Computed values

Within MACE-MPA-0 (machine-learned potential), MgCdZn₂SeS₃ (Cm) is found to have a Hill-averaged shear modulus GH of 21.94 GPa, a Young's modulus E in the Hill approximation of 58.21 GPa, a maximum zone-centre phonon frequency ω_max of the modelled cell of 347.1 cm-1, a mixing energy relative to MgCdZn₂S₄ and MgCdZn₂Se₄ in the R3m structure of 21.76 meV per atom, a Poisson's ratio from the Hill-averaged bulk and shear moduli of 0.327 and a longitudinal wave velocity of the polycrystalline aggregate of 4.650 km s⁻¹.
Within PET-OMAD-S+D3(BJ) (machine-learned potential), BaGaAlSeS₃ (Aem2) is found to have a Hill-averaged shear modulus GH of 18.68 GPa, a Young's modulus E in the Hill approximation of 47.89 GPa, a maximum zone-centre phonon frequency ω_max of the modelled cell of 459.1 cm-1, a mixing energy relative to BaGaAlS₄ and BaGaAlSe₄ in the P4/nbm structure of 4.249 meV per atom, a Poisson's ratio from the Hill-averaged bulk and shear moduli of 0.282 and a longitudinal wave velocity of the polycrystalline aggregate of 3.942 km s⁻¹.
intermetallic TaNbVW (F4̄3m) was studied in PET-OMat-S (machine-learned potential), where its Hill-averaged shear modulus GH equals 33.99 GPa, its Young's modulus E in the Hill approximation equals 96.38 GPa, its C11 equals 272.6 GPa, its C12 equals 157.1 GPa, its C44 equals 23.49 GPa and its Poisson's ratio from the Hill-averaged bulk and shear moduli equals 0.418.
intermetallic MgSc₂Ir (P4/mmm) was studied in PET-OMAD-S (machine-learned potential) (remark: doubtful: it relaxed to a cell whose proportions differ from the given one's by over 8%), where its Hill-averaged shear modulus GH equals 27.62 GPa, its Young's modulus E in the Hill approximation equals 72.33 GPa, its C11 equals 112.6 GPa, its C12 equals 53.94 GPa, its C13 equals 60.72 GPa and its C33 equals 57.03 GPa.
Within PET-MAD-S 1.6 (machine-learned potential), VTa₂NbC₄ (vanadium tantalum niobium carbide) (R3m) is found to have a Hill-averaged shear modulus GH of 149.6 GPa, a Young's modulus E in the Hill approximation of 370.9 GPa, a C11 of 429.3 GPa, a C12 of 126.7 GPa, a C13 of 160.5 GPa and a C33 of 383.4 GPa.
Cs₂AuBr₇ (cesium gold bromide) (I4/mmm) was studied in PET-OMAD-S+D3(BJ) (machine-learned potential), where its Hill-averaged shear modulus GH equals 8.33 GPa, its Young's modulus E in the Hill approximation equals 21.70 GPa, its C11 equals 32.03 GPa, its C12 equals 27.65 GPa, its C13 equals 0.56 GPa and its C33 equals 44.35 GPa.
Within PET-MAD-S 1.6 (machine-learned potential), Ca2N2S (C2/c) is found to have a Hill-averaged shear modulus GH of 33.56 GPa, a Young's modulus E in the Hill approximation of 84.49 GPa, a Poisson's ratio from the Hill-averaged bulk and shear moduli of 0.259, a longitudinal wave velocity of the polycrystalline aggregate of 6.246 km s⁻¹, a S-wave velocity of the polycrystalline material of 3.562 km s⁻¹ and a ΘD (elastic) of 453.0 K.
Zr₂Si₂TeSe (P4mm) was studied in DFT-PBEsol, where its Hill-averaged shear modulus GH equals 67.79 GPa, its Young's modulus E in the Hill approximation equals 163.0 GPa, its C11 equals 221.7 GPa, its C12 equals 56.94 GPa, its C13 equals 62.20 GPa and its C33 equals 90.28 GPa.
Within SevenNet-0 (machine-learned potential), BaSrFe₄Se₈ (barium strontium iron selenide) (P4/m) (remark: not the ground state) is found to have a Hill-averaged shear modulus GH of 9.12 GPa, a Young's modulus E in the Hill approximation of 23.12 GPa, a maximum zone-centre phonon frequency ω_max of the modelled cell of 306.6 cm-1, a Poisson's ratio from the Hill-averaged bulk and shear moduli of 0.267, a longitudinal wave velocity of the polycrystalline aggregate of 2.318 km s⁻¹ and a S-wave velocity of the polycrystalline material of 1.306 km s⁻¹.
Within MACE-MPA-0 (machine-learned potential), RbZnP (rubidium zinc phosphide) (P6̄m2) is found to have a Hill-averaged shear modulus GH of 21.87 GPa, a Young's modulus E in the Hill approximation of 54.59 GPa, a C11 of 97.96 GPa, a C12 of 37.56 GPa, a C13 of 12.44 GPa and a C33 of 42.43 GPa.
Within MACE-MPA-0+D3(BJ) (machine-learned potential), CsAu₂As (cesium gold arsenide) (Cmcm) is found to have a Hill-averaged shear modulus GH of 5.96 GPa, a Young's modulus E in the Hill approximation of 16.33 GPa, a maximum zone-centre phonon frequency ω_max of the modelled cell of 265.4 cm-1, a Poisson's ratio from the Hill-averaged bulk and shear moduli of 0.369, a longitudinal wave velocity of the polycrystalline aggregate of 1.948 km s⁻¹ and a S-wave velocity of the polycrystalline material of 0.889 km s⁻¹.
Ga2GeO5 (C2/c) was studied in DFT-r2SCAN, where its Hill-averaged shear modulus GH equals 70.77 GPa, its Young's modulus E in the Hill approximation equals 187.3 GPa, its Poisson's ratio from the Hill-averaged bulk and shear moduli equals 0.323, its longitudinal wave velocity of the polycrystalline aggregate equals 7.020 km s⁻¹, its S-wave velocity of the polycrystalline material equals 3.588 km s⁻¹ and its ΘD (elastic) equals 537.6 K.